{"compound": "Cu₂MgSSiTe₃", "space_group": "Cm", "system": "Sb substituting for Te (site 1 of 2), 1 in 12", "method": "r²SCAN", "calculated largest gap near E_F [eV]": 1.103, "calculated E_LUMO − E_HOMO [eV]": 0.000}
{"compound": "La2ZnO4", "space_group": "C2/m", "method": "PBEsol", "calculated largest gap near E_F [eV]": 3.204, "calculated E_LUMO − E_HOMO [eV]": 3.204}